DFT results

With AM05, we obtain for hexagonal Nb2Ta2CN3 (P-6m2, No. 187) (ε_biax = +1.6% in the (0001) plane, all other strains zero) (remark: doubtful) a DOS within ~0.2 eV of EF of 0.401 states/eV per atom. Calculations on rhombohedral Ta2VTi2C5 (R-3m, No. 166) (under biaxial strain of +3% in the (0001) plane) with DFT (PBE) yield a DOS within ~0.2 eV of EF of 0.399 states/eV per atom, a strain energy of 32.28 meV/atom and an average of the two in-plane principal stresses (tension taken as positive) of 15.86 GPa.